DFT results

Formula  Space group  Theory  Remark  Result
orthorhombic MgZn2SSe2  Immm  PET-MAD-S 1.6 (machine-learned potential)  -  bulk modulus 77 GPa
orthorhombic TaNbAs2O10  Amm2  DFT-HSE06  -  formation energy -1.93 eV per atom
tetragonal Cd5OSe4  I-4m2  DFT-r2SCAN  -  hole mass (harmonic mean over directions) 0.240 m_e
cubic Ag2LaCu  F-43m  DFT-PBEsol  -  lowest optical phonon at the zone centre (negative if imaginary) 61.90 cm⁻¹
tetragonal Fe2CoPtNi2  P4mm  optB88-vdW  -  net magnetic moment 1.43 μB per atom
K2AlInTe4  I-42m  BEEF-vdW  without LO-TO splitting  highest zone-center phonon frequency 288 cm⁻¹
tetragonal YSbV2O8  I-4m2  DFT-PBEsol  -  hole mass (harmonic mean over directions) 1.479 m_e
tetragonal NbCuIn2  P4/mmm  DFT-PBEsol  -  lowest optical phonon at the zone centre (negative if imaginary) 103.2 cm⁻¹; resistivity from phonons at 300 K (in the basal plane) 10.07 μΩ cm; resistivity from phonons at 300 K (along c) 8.445 μΩ cm; electron-phonon coupling constant λ 0.136; electrons' mean free path at 300 K 21.91 nm